- KMgGaF6 (Imma): r2SCAN formation energy -3.28 eV per atom
- Ba2Pt2Ag (Immm): r2SCAN formation energy -0.69 eV per atom
- Ba2MgPt3Ge4 (P-4m2): r2SCAN formation energy -0.74 eV per atom
- Sc5Ir6Zn (Immm): r2SCAN formation energy -0.98 eV per atom
- Ra2Cu2NpS5 (C2/m): r2SCAN formation energy -1.68 eV per atom
- Sc2PtSe (Cmcm): r2SCAN formation energy -1.56 eV per atom
- LaAg2Al (Pnma): r2SCAN formation energy -0.33 eV per atom
- Mg2NiGe (P63/mmc): r2SCAN formation energy -0.26 eV per atom
- ScRhAu4 (C2/m): r2SCAN formation energy -0.41 eV per atom
- Ba2NdPaO6 (Fm-3m): r2SCAN formation energy -3.49 eV per atom
- NaBi3O2(PO4)2 (P1): r2SCAN formation energy -1.99 eV per atom
- Hf6Ni16Ge7 (Fm-3m): r2SCAN formation energy -0.59 eV per atom
- Sr4LaZn5 (P4/mmm): r2SCAN formation energy -0.20 eV per atom
- Ag4TeO5 (C2/c): r2SCAN formation energy -0.54 eV per atom
- V25O32 (P1): r²SCAN+U formation energy -2.36 eV per atom
- Ba8Bi10O27 (R-3): r2SCAN formation energy -1.84 eV per atom
- SrPd9As2 (I41/amd): r2SCAN formation energy -0.40 eV per atom
- CuIn3Sn (C2/m): r2SCAN formation energy 0.04 eV per atom
- K2Fe2CrSe4 (C2/m): r2SCAN formation energy -0.88 eV per atom
- Y2AsS (R-3m): r2SCAN formation energy -2.07 eV per atom
- Nb2WFe (P4/mmm): r2SCAN formation energy 0.03 eV per atom
- C16H13ClN2S (P-1): r²SCAN+rVV10 formation energy 0.01 eV per atom
- Y2NbNi9 (P4/mmm): r2SCAN formation energy -0.21 eV per atom
- Ca2Zn3Ga4Si (P-4m2): r2SCAN formation energy -0.36 eV per atom
- Ba3Pd4Bi2 (C2/m): r²SCAN+rVV10 formation energy -0.73 eV per atom
- LaPtCuGa2 (P4/nmm): r2SCAN formation energy -0.80 eV per atom
- Cs3PaU2O9 (P-3m1): r2SCAN formation energy -3.17 eV per atom
- Cs2HgO2 (I4/mmm): r²SCAN+rVV10 formation energy -1.20 eV per atom
- Y3Pd5 (P-62m): r2SCAN formation energy -0.91 eV per atom
- Sr2LaPaP4 (P2/m): r²SCAN+rVV10 formation energy -1.52 eV per atom
- TlNpWO6 (C2/m): r2SCAN formation energy -2.44 eV per atom
- La2Au3Zn (Fmmm): r2SCAN formation energy -0.82 eV per atom